Relaxed structures from a DFT study of the aqueous cleavage of the Si-N bond of SiF3-N(CH3)SiH3 (a cluster model of SiCN) by HF; 3 further explicit waters

They can include metastable forms and fragments. Learned potentials proposed many of the starting structures.

The reactants' complex (1 C, 4 F, 13 H, 1 N, 3 O and 2 Si atoms, singlet), relaxed in B3LYP-D4 in a continuum of water:
24
pbc="F F F"
C 2.098 0.458 1.597
N 0.618 0.304 1.67
Si 0.063 -1.237 2.294
Si -0.32 1.556 1.089
F 0.108 2.963 1.719
F -0.213 1.832 -0.479
F -1.863 1.385 1.428
F 0.41 0.272 -3.613
O -2.264 0.461 -2.813
O 0.94 -1.113 -1.706
O -1.468 -0.939 -0.582
H 2.544 0.376 2.601
H 2.54 -0.317 0.95
H 2.379 1.437 1.183
H 0.443 -2.338 1.378
H -1.4 -1.19 2.483
H 0.743 -1.466 3.594
H 0.678 -0.301 -2.808
H -1.367 0.513 -3.202
H -2.509 1.38 -2.624
H 1.603 -0.705 -1.127
H 0.084 -1.114 -1.189
H -1.879 -0.45 -1.337
H -1.966 -1.766 -0.506

The products' complex (1 C, 4 F, 13 H, 1 N, 3 O and 2 Si atoms, singlet), relaxed in B3LYP-D4 in a continuum of water:
24
pbc="F F F"
C -1.435 -0.217 -2.258
N -0.39 -0.296 -1.195
Si 1.317 0.096 -1.723
Si -0.011 2.064 1.902
F 1.075 0.909 1.259
F 1.067 3.239 1.554
F -1.074 3.203 2.546
F 0.142 1.358 3.366
O 1.2 -1.723 2.094
O -0.245 -2.81 0.041
O -1.128 1.545 0.785
H -1.224 -0.961 -3.036
H -2.415 -0.42 -1.807
H -1.436 0.788 -2.7
H 2.231 -0.575 -0.786
H 1.432 1.566 -1.716
H 1.428 -0.454 -3.088
H 0.267 -2.502 0.831
H 1.214 -0.778 1.84
H 2.13 -1.996 2.09
H -0.407 -1.256 -0.763
H -1.089 -3.131 0.393
H -1.984 1.997 0.794
H -0.666 0.355 -0.422

An intermediate (1 C, 4 F, 13 H, 1 N, 3 O and 2 Si atoms, singlet), relaxed in B3LYP-D4 in a continuum of water:
24
pbc="F F F"
C 0.224 -0.042 -3.057
N -0.088 0.413 -1.664
Si 0.815 1.941 -1.269
Si 0.018 -0.992 -0.28
F 1.223 -1.78 -1.111
F 0.007 -2.132 0.97
F -1.22 -1.786 -1.079
F 1.108 -0.026 0.56
O -1.322 -0.012 0.597
O 0.6 -1.385 3.56
O -0.893 0.798 2.972
H -0.071 0.732 -3.779
H 1.299 -0.236 -3.151
H -0.326 -0.965 -3.272
H 0.327 2.49 0.007
H 0.49 2.874 -2.373
H 2.257 1.639 -1.283
H 0.202 -2.007 4.188
H -1.084 0.663 -1.665
H -2.205 -0.415 0.585
H -1.141 0.346 1.55
H 0.441 -1.776 2.676
H -0.34 1.595 2.993
H -0.322 0.065 3.325

An intermediate (1 C, 4 F, 13 H, 1 N, 3 O and 2 Si atoms, singlet), relaxed in B3LYP-D4 in a continuum of water:
24
pbc="F F F"
C 1.19 0.829 0.837
N 0.606 -0.53 0.977
Si 1.73 -1.833 1.358
Si -1.072 -0.76 1.387
F -1.615 -0.739 2.933
F -2.208 -1.05 0.239
F -0.811 -2.438 1.52
F -1.45 0.906 1.277
O -0.636 1.178 -2.8
O 0.518 -0.851 -1.89
O -2.084 2.166 -1.007
H 1.192 1.381 1.79
H 0.633 1.421 0.1
H 2.229 0.754 0.486
H 1.592 -2.993 0.448
H 3.088 -1.266 1.155
H 1.648 -2.297 2.765
H -1.916 3.113 -0.882
H -0.154 0.323 -2.415
H 0.049 1.82 -3.057
H 0.049 -1.665 -2.133
H 0.509 -0.822 -0.9
H -1.861 1.74 -0.147
H -1.225 1.616 -2.043

An intermediate (1 C, 4 F, 13 H, 1 N, 3 O and 2 Si atoms, singlet), relaxed in B3LYP-D4 in a continuum of water:
24
pbc="F F F"
C -0.851 1.374 2.114
N -0.806 0.903 0.691
Si -2.15 1.611 -0.318
Si 0.942 1.007 -0.112
F 2.442 1.036 -0.85
F 1.459 -0.094 0.959
F 1.038 2.574 0.272
F 0.24 0.574 -1.514
O 3.101 -1.61 -1.623
O -1.143 -1.91 0.65
O 0.655 -2.843 -1.202
H -0.006 0.948 2.67
H -0.789 2.469 2.15
H -1.789 1.049 2.583
H -3.251 1.92 0.617
H -2.555 0.594 -1.304
H -1.64 2.84 -0.956
H -0.504 -2.247 -0.027
H 3.791 -1.972 -1.046
H -0.988 -0.131 0.711
H 3.045 -0.666 -1.384
H -2.016 -2.183 0.331
H 1.521 -2.386 -1.329
H 0.252 -2.856 -2.083
